Calculated properties

Formula; Case; Theory; Remark; Result
amorphous InGaZnO4 generated with a cooling rate of 3 K/ps; O atom (bonded to 2 In, 1 Ga and 1 Zn at 1.90 to 2.19 Å), defect-free, quenched sample 3; LAK on r2SCAN geometries; "such values missed their lab check; a learned potential made the glass; the sign means little, as η is near 1"; C_Q(¹⁷O) -2.09 MHz
Ti in place of one Co atom 0.1 Å below the Co/Si-terminated CoSi(100) surface; -; BEEF-vdW on rescaled rev-vdW-DF2 geometries; the same calculation in rev-vdW-DF2 missed its lab check on pure metals; solute segregation energy (zero at the corresponding site 4.3 Å deep, negative where this site is more stable) -1.07 eV
gaseous MnH(CO)2; name: dicarbonylhydridomanganese; ωB97M-V//ωB97X-D3(BJ); "not checked against measurements; a ground state's spin is unsure"; "IE_v 7.19 eV; IP_ad 6.63 eV"
the aqueous reaction H3PO4 + Sc(OH)2(NHSc(OH)2(H2O))(H2O) → Sc(OH)2(OP(O)(OH)2)(H2O) + Sc(OH)2(NH2)(H2O); undissociated molecules at 1 mol/L in pure water, no explicit solvent; ωB97M-V/SMD//B3LYP-D4; checked against only a few measurements; "change in Gibbs energy on reaction at 25 °C -106.3 kJ mol⁻¹; electronic reaction energy -105.1 kJ mol⁻¹"
a-Si3N4 with chemisorbed MoO2Br (NH2: 4.3 nm⁻², NH: 4.3 nm⁻², formed via N-H* + MoO2Br2 → N-MoO2Br* + HBr); reaction MoO2Br* + H2 → MoHOBr(OH)*, 1.16 nm² cell, gas at 10 Pa; transition-state theory on optB88-vdW//r2SCAN+rVV10; "not checked against measurements; a lower path may exist; its edge-sharing tetrahedra may be unusually reactive; one patch of a glass that a learned potential made; the precursor's own reaction is doubtful; the slab has a lower form; with estimated vibrations"; log10 of the forward rate constant from the adsorbed state (s⁻¹) at 250 °C -9.9
the second intermediate in the aqueous cleavage of the Si-O bond of Si(OPO(OH)2)(OSiH3)2-OSiH3 (a cluster model of SiO2) by water (helped by H3PO4); "3 further explicit waters, etchant at 1 mol/L, associative path; at this point: adduct"; ωB97M-V/SMD//B3LYP-D4; -; "Wiberg index of the scissile Si–O bond to the leaving group 0.69; IAO charge on the central Si atom 1.88 e; IAO charge on the leaving O -1.01 e"
bond-breaking step that turns adsorbed CH2NCH into adsorbed CHNCH plus hydrogen adatom on Al/Ir-terminated IrAl(110); -; rev-vdW-DF2; -; "length of the breaking C-H bond in the transition state 1.48 Å; transition-state imaginary-mode wavenumber with immobile slab atoms, sign dropped 699 1/cm; net Bader charge of the adsorbate at the transition state -0.37 e; E_ZPE(TS) − E_ZPE(IS) -0.15 eV"
(335)-oriented cobalt disilicide surface; fluorite structure, unreconstructed, terrace ending in a whole Si-Co-Si layer, vicinal to (111), third lowest-energy edge termination in PBEsol at midway chemical potentials, whose least coordinated atom is Co with 4 neighbours, with 1 fewer Si atom per period than the crystal and its terraces would have; r2SCAN+rVV10 on rescaled PBEsol geometries; not checked against measurements; surface energy per unit area (chemical potentials midway between the pure elements' limits) 2.43 J m-2